Computed values

Q: What does DFT (LDA) give for SnSi2C3 in #119 (under biaxial strain of +1.2% in the (001) plane)?
A: The orientationally averaged effective hole mass (harmonic average) is 0.469 m₀, the ΔE vs. the undeformed cell is 3.773 meV per atom and the mean in-plane stress σ_∥ (positive = tensile) is 4.294 GPa.

Task: estimate the PET-OMAD-S (machine-learned potential) result for Ta3NbWMo3 in #35 ((001) in-plane biaxial strain of +1%, no out-of-plane cell relaxation).
Answer: ΔE vs. the undeformed cell 4.560 meV per atom and mean in-plane stress σ_∥ (positive = tensile) 4.401 GPa

Task: estimate the DFT-PBEsol result for AlInN2 in #156 (with the lattice vectors of AlGaN2).
Answer: K_0 308 GPa

Q: What does DFT-PBE give for Li6HgO4 in #137?
A: The formation energy is -1.56 eV per atom.

Q: What does HSE06@PBE give for Rb2ClBr in #123 (under biaxial strain of +3% in the (001) plane)?
A: The theoretical energy band gap is 5.09 eV.

Q: What does DFT (LDA) give for CsLiPb2Cl6 in #123 (at 6 GPa)?
A: The V/N is 27.6 Å3/atom.

Task: estimate the DFT-PBE result for TaNbP2 in #187.
Answer: formation energy -0.58 eV per atom

Task: estimate the LDA+SOC result for a two-dimensional (2D) nanosheet of PtSe.
Answer: density of states N(E) averaged over approximately E_F ± 0.2 eV 0.597 states/eV per atom

Q: What does GFN1-xTB (tight binding) give for In7AlN8 in Pm (-0.5% biaxial strain in the (001) plane)?
A: The ΔE vs. the undeformed cell is 0.361 meV per atom and the mean in-plane stress σ_∥ (positive = tensile) is -0.704 GPa.

Task: estimate the DFT-PBE result for Zn4TeSe3 in P-43m (at 4 GPa).
Answer: CBM effective mass 0.10 m₀

Q: What does WC give for LaPt5 in #191 (remark: doubtful)?
A: The density of states N(E) averaged over approximately E_F ± 0.2 eV is 0.724 states/eV per atom.

Q: What does DFT-PBE give for InAg7O4 in #10 (remark: doubtful: it includes the strain energy of another functional's geometry)?
A: The formation energy is -0.16 eV per atom.

Task: estimate the GLLB-SC result for InNbC2 in #186 (under biaxial strain of -4.5% in the (0001) plane).
Answer: orientationally averaged effective hole mass (harmonic average) 1.250 m₀

Q: What does PBE+D3(BJ) give for NbWMo2Se8 in #156?
A: The formation energy is -0.69 eV per atom.

Measurements on Ni3Sn (LT, P63/mmc) find a formation enthalpy of -93.8 kJ/mol, or -0.243 eV/atom (298 K).
Task: estimate the DFT (LDA) result for Ni3Sn in Fm-3m.
Answer: formation energy -0.19 eV per atom

Task: estimate the rev-vdW-DF2 result for PbSnCSe in #156 (with the lattice vectors of PbSnCS).
Answer: average nearest-neighbor distance ⟨d_NN⟩ 2.478 angstrom and mean bond length between the Se site and its 4 nearest neighbours 2.806 angstrom